Computed values

thermal ALD of CuAl on Al/Cu-terminated η2-CuAl(001) (axes b < c < a) from Cu(P(CH3)3)Cp, then Al(CH3)3, then H2, doses: 10 Pa for 2 s then 100 Pa for 10 s then 100 Pa for 10 s, with 5 s purges | a mean-field microkinetic model on RPBE//rev-vdW-DF2 (worse than guessing on published processes) (remark: this model missed its lab check; the precursor already loosens a ligand as it lands; the model has no sink for the precursor's carbon, so any that stays limits growth; saturation is unsure, as dense layers rebuild the surface; self-limited growth, off the film's composition, with solid C favoured) | net GPC (Al, 200 °C): 0.013 atoms/nm² | net GPC (Cu, 200 °C): 0.21 atoms/nm²
α-quartz SiO2(0001) with 9.7 geminal silanols per nm², reaction O-H* + WF6 → O-WF5* + HF (first ligand exchange), 1.44 nm² surface cell | r2SCAN+rVV10 | zero-point energy correction to the activation barrier from the adsorbed state: -0.04 eV | ΔZPE (separated reactants → transition state): -0.03 eV | change in zero-point energy upon adsorption, before any reaction: 0.01 eV | ΔE_ZPE of reaction, separated products minus separated reactants: -0.08 eV
gas-phase dissociative ionization e⁻ + CoCp(N2) → Co(N2) + Cp⁺ + 2 e⁻ | CCSD(T)//ωB97X-D3(BJ) (remark: not checked against measurements; some of this molecule's thresholds have a large triples correction; a ground state's spin is unsure) | thermodynamic threshold energy at 0 K: 12.54 eV
cubic InP (space group F-43m, No. 216), Be_In-O_P pair, charge 0, C3v symmetry, local vibrational mode: the 8th highest of 8, in a phonon gap | DFT-r2SCAN | fraction of the mode's kinetic energy localized on the defect's O atom: 0.74 | fraction of the mode's kinetic energy localized on the defect's Be atom: 0.05 | fraction of the mode's kinetic energy on an In atom 2.19 Å from the defect's O (largest fraction among 3 such atoms): 0.05 | KE(In)/KE(mode) for In at 2.19 Å from defect O (2nd highest ratio of 3 such atoms): 0.05 | fraction of the mode's kinetic energy on an In atom 2.19 Å from the defect's O (3rd largest fraction among 3 such atoms): 0.05 | displacement angle θ relative to ⟨111⟩ (defect O): 0 degrees
amorphous oxide with a metal composition of In:Ga:Zn = 5:1:6, O atom (bonded to 1 Ga and 3 Zn; 2.90 Å from the defect) at an O vacancy holding one H (charge +1; as H on metal; the missing O was bonded to 2 In and 1 Ga; nearest metals Ga at 1.8 Å, In at 2.5 Å, In at 2.5 Å, Zn at 3.2 Å and In at 3.6 Å) | LAK on r2SCAN geometries (remark: such values missed their lab check; a learned potential made the glass) | ¹⁷O quadrupole coupling C_Q (eQV_zz/h): 1.84 MHz
otherwise H-covered InN(0001), reaction GaCH3(g) + NH2* → NH(GaH(CH3))* (insertion in a surface bond) at a surface In atom, H on three top atoms in four, a neighbouring In bears H, 1.30 nm² cell | r2SCAN+rVV10 (remark: the surface rearranged as it relaxed) | ZPE(TS) − ZPE(separated reactants): -0.10 eV | zero-point vibrational energy (ZPVE) correction to the reaction energy of the product relative to the separated reactants: -0.05 eV
alpha-quartz GeO2, Ru_Ge center, using elemental reference phases for the atomic chemical potentials | DFT-HSE06 (remark: a hybrid suits this metal reservoir poorly; not checked against measurements) | E_form at the VBM (q = +2): 0.24 eV
MgO (space group Fm-3m), Ga on Mg's site next to a vacancy of O, charge -1, atom: Mg with 5 O at 2.10 to 2.14 Å, 2.1 Å from the defect | r2SCAN ΔSCF (remark: such values missed their lab check, which had only other elements; the frozen core may make Mg's shifts 10 to 20% too large; less sure, as charge may have moved towards the hole) | Mg 2p binding energy shift with respect to the pristine bulk: -1.23 eV | screening contribution to the Mg 2p binding-energy shift with respect to the pristine crystal: -0.71 eV
Si2V (space group P6_222, No. 180), C40 structure, (11-21)[-12-1-3] shear, all other stress components relaxed | DFT-PBEsol (remark: not checked against measurements) | γ_eng at τ_peak: 21 %
the gas-phase protolysis HfCl4 + CH3SH → Hf(CH3S)Cl3 + HCl | ωB97X-D3(BJ) | first reactant's reacting Hf–Cl bond length: 2.31 Å | Mayer bond order of the first reactant's reacting hafnium–chlorine bond: 1.17 | Hirshfeld stockholder charge of the first reactant's hafnium atom: 0.66 e | length of the hydrogen–sulfur bond that reacts in the second reactant: 1.34 Å | Mayer bond order in reactant 2 of the H–S bond involved in the reaction: 0.98
the reaction Ni(tmeda)Cl2* → Ni(CH3N(CH2)CH2CH2N(CH3)CH3)Cl2* + H* on Al-terminated NiAl(100), tmeda: tetramethylethylenediamine | r2SCAN+rVV10//rev-vdW-DF2 (remark: the same calculation in rev-vdW-DF2 missed its lab check; the program warned about an electronic state; may be bound too weakly, as this method favours another spin; the barrier may be far too high, as the path may not begin at the reactant's lowest pose; it probably has a faster way to split) | activation barrier relative to the adsorbed reactant: 1.52 eV | transition-state energy relative to the gas-phase reactant: -3.33 eV
PbTe (space group Fm-3m, No. 225), mode I cleavage on (111), complementary Te- and Pb-terminated surfaces, initial interplanar distance 1.89 Å at the cleavage plane | DFT-r2SCAN | rigid decohesion energy at an opening of 0.15 Å: 0.024 J m⁻² | rigid decohesion energy at an opening of 0.3 Å: 0.091 J m⁻² | rigid decohesion energy at an opening of 0.45 Å: 0.191 J m⁻² | rigid decohesion energy at an opening of 0.6 Å: 0.315 J m⁻² | rigid decohesion energy at an opening of 0.8 Å: 0.502 J m⁻² | rigid decohesion energy at an opening of 0.97 Å: 0.670 J m⁻²